cubic MgLuScIn [#216]
functional: PBEsol
C44: 66.24 GPa
direction-averaged ω_p: 3.048 eV
product of resistivity and electron mean free path, averaged over directions: 18.68 10⁻¹⁶ Ω m²
Poisson's ratio (Voigt–Reuss–Hill average): 0.286

Mg2CdZn2O5 [R-3m]
functional: r2SCAN
directionally averaged lattice thermal conductivity κ_L at room temperature: 6.968 W m⁻¹ K⁻¹
lattice thermal conductivity κ_⊥ (normal to c) at room temperature: 7.785 W m⁻¹ K⁻¹
phonon thermal conductivity along the c-axis at room temperature: 5.335 W m⁻¹ K⁻¹
directionally averaged lattice thermal conductivity at room temperature without isotope scattering: 7.095 W m⁻¹ K⁻¹